{"compound": "La₂CuScSe₅", "space_group": "Cmc2₁", "method": "r2SCAN", "nonpolar reference energy per atom above the polar state [meV/atom]": 64.1}
{"compound": "NiHf₂S₄", "space_group": "Cm", "method": "r2SCAN", "nonpolar reference energy per atom above the polar state [meV/atom]": 183}
{"compound": "Bi2O2(SO3)", "space_group": "P1", "method": "r2SCAN", "nonpolar reference energy per atom above the polar state [meV/atom]": 463}
{"compound": "wurtz-stannite Ag₂CdGeS₄", "method": "r2SCAN", "nonpolar reference energy per atom above the polar state [meV/atom]": 190}
{"compound": "CdZnTeSe", "space_group": "P3m1", "method": "r2SCAN+rVV10", "nonpolar reference energy per atom above the polar state [meV/atom]": 218}
{"compound": "Au2O3", "space_group": "Fdd2", "method": "r2SCAN", "nonpolar reference energy per atom above the polar state [meV/atom]": 60.1}
{"compound": "WZ InP", "method": "r2SCAN+rVV10", "nonpolar reference energy per atom above the polar state [meV/atom]": 265}
{"compound": "TlIO3", "space_group": "R3m", "method": "r2SCAN", "nonpolar reference energy per atom above the polar state [meV/atom]": 286}
{"compound": "CoAsS", "space_group": "Pca2₁", "method": "r2SCAN", "nonpolar reference energy per atom above the polar state [meV/atom]": 437}
{"compound": "CuScSb₂S₅", "space_group": "Cmc2₁", "method": "r2SCAN+rVV10", "nonpolar reference energy per atom above the polar state [meV/atom]": 154}
{"compound": "MgZn₄Te₅", "space_group": "P3m1", "method": "r2SCAN+rVV10", "nonpolar reference energy per atom above the polar state [meV/atom]": 150}
{"compound": "Ba2ScGaTe5", "space_group": "Cmc21", "method": "r2SCAN+rVV10", "nonpolar reference energy per atom above the polar state [meV/atom]": 138}
{"compound": "Sn₃GeS₄", "space_group": "Pm", "method": "r2SCAN+rVV10", "nonpolar reference energy per atom above the polar state [meV/atom]": 241}
{"compound": "MgAl2B28", "space_group": "Cm", "method": "r2SCAN", "nonpolar reference energy per atom above the polar state [meV/atom]": 362}
{"compound": "Hg₂CdTe₂S", "space_group": "Cmc2₁", "method": "r2SCAN+rVV10", "nonpolar reference energy per atom above the polar state [meV/atom]": 140}
{"compound": "PdF4", "space_group": "Fdd2", "method": "r2SCAN", "nonpolar reference energy per atom above the polar state [meV/atom]": 262}